{"compound": "Mo4Se3S5", "space_group": "Cm", "system": "neutral Mo vacancy (site 1 of 4), 24-atom cell, from the pure elements", "method": "DFT (LDA)", "remark": "doubtful: it includes the strain energy of another functional's geometry", "E_form [eV]": 5.65}